Computed values

substitutional sulfur impurity at the amorphous-Ti0.50Si0.50-on-Si contact (sample 11, atomic plane 1, Si site 3, first shell of 6 Ti and 2 Si) by a tunnelling model on HSE06 + SOC -> log₁₀(ρ_c in Ω·cm²) -8.82
wide model 7 of the a-Ti0.50Si0.50/Si interface with B_Si in plane 4 (site 8, 4 Si in the first shell) by a tunnelling model on HSE06 + SOC -> log₁₀(ρ_c in Ω·cm²) -9.07
In substituting for Si in plane 3 (site 2, 4 Si neighbors) at the a-Ti0.50Si0.50/Si interface, sample 1 by a tunnelling model on HSE06 + SOC -> log₁₀(ρ_c in Ω·cm²) -8.78
a-Ti0.50(Si,Ge)0.50/Si0.5Ge0.5 interface model 6 with P_Ge in plane 4 (site 3, first shell of 1 Ge and 3 Si) by a tunnelling model on HSE06 + SOC -> log₁₀(ρ_c in Ω·cm²) -9.35
As for Si in plane 1 (site 1, with 3 Ti, 2 Ge and 1 Si as neighbours) at a contact of amorphous Ti0.62(Si,Ge)0.38 on Si0.5Ge0.5, sample 3 by a tunnelling model on HSE06 + SOC -> log₁₀(ρ_c in Ω·cm²) -8.83
S_Ge in the film at the a-Ni0.50Ge0.50/Ge interface (sample 3, site 2, neighbors: 2 Ni, 3 Ge) by a tunnelling model on HSE06 + SOC -> log₁₀(ρ_c in Ω·cm²) -9.15
a-Mo0.33Si0.67/Si contact sample 3 with interstitial Al in the film (site 2, neighbors: 1 Mo, 5 Si) by a tunnelling model on HSE06 + SOC -> log₁₀(ρ_c in Ω·cm²) -8.96
Al substituting for Si in plane 4 (site 4, 4 Si neighbors) at the a-Ti0.50Si0.50/Si interface, sample 9 by a tunnelling model on HSE06 + SOC -> log₁₀(ρ_c in Ω·cm²) -9.03
substitutional Ga on Si site 1 (2 Ge and 2 Si neighbors) in layer 3 of the a-Ti0.50(Si,Ge)0.50/Si0.5Ge0.5 interface (sample 3) by a tunnelling model on HSE06 + SOC -> log₁₀(ρ_c in Ω·cm²) -9.07
Se substituting for Si in plane 1 (site 1, 4 Si neighbors) at the a-Pt0.50Si0.50/Si interface, sample 1 by a tunnelling model on HSE06 + SOC -> log₁₀(ρ_c in Ω·cm²) -9.10
P-doped a-Ti0.50Si0.50/Si contact (wide sample 4, dopant on Si site 6 in plane 1, coordination: 4 Ti + 3 Si) by a tunnelling model on HSE06 + SOC -> log₁₀(ρ_c in Ω·cm²) -9.25
P substituting for Si in plane 3 (site 3, 4 Si neighbors) at the a-Co0.50Si0.50/Si interface, sample 2 by a tunnelling model on HSE06 + SOC -> log₁₀(ρ_c in Ω·cm²) -9.31
B for Si in plane 3 (site 2, with 2 Ge and 2 Si as neighbours) at a contact of amorphous Ti0.62(Si,Ge)0.38 on Si0.5Ge0.5, sample 1 by a tunnelling model on HSE06 + SOC -> log₁₀(ρ_c in Ω·cm²) -9.29
Sb for Si in plane 4 (site 6, with 4 Si as neighbours) at a contact of amorphous Ti0.50Si0.50 on Si, wide sample 6 by a tunnelling model on HSE06 + SOC -> log₁₀(ρ_c in Ω·cm²) -9.34
Ga for Si in plane 2 (site 1, with 4 Si as neighbours) at a contact of amorphous Ti0.50Si0.50 on Si, sample 14 by a tunnelling model on HSE06 + SOC -> log₁₀(ρ_c in Ω·cm²) -8.66
P for Si in plane 1 (site 3, with 2 Ni and 2 Si as neighbours) at a contact of amorphous Ni0.50Si0.50 on Si, sample 2 by a tunnelling model on HSE06 + SOC -> log₁₀(ρ_c in Ω·cm²) -8.96
substitutional antimony impurity at the amorphous-Co0.50Si0.50-on-Si contact (sample 2, atomic plane 2, Si site 4, first shell of 1 Co and 4 Si) by a tunnelling model on HSE06 + SOC -> log₁₀(ρ_c in Ω·cm²) -9.09
Se_Ge at the a-Ti0.50(Si,Ge)0.50/Si0.5Ge0.5 interface (wide sample 3, plane 1, site 7, neighbors: 3 Ti, 2 Ge, 1 Si) by a tunnelling model on HSE06 + SOC -> log₁₀(ρ_c in Ω·cm²) -8.90
Se substituting for Si in plane 1 (site 1, 4 Si neighbors) at the a-Ti0.50Si0.50/Si interface, sample 20 by a tunnelling model on HSE06 + SOC -> log₁₀(ρ_c in Ω·cm²) -9.34